C6O3N6 [P2_1/c]; r²SCAN+rVV10; modulus of rigidity 5 GPa; elastic modulus (E) 12 GPa
kappa-Hf9Mo4Co; r²SCAN+rVV10; modulus of rigidity 56 GPa; elastic modulus (E) 149 GPa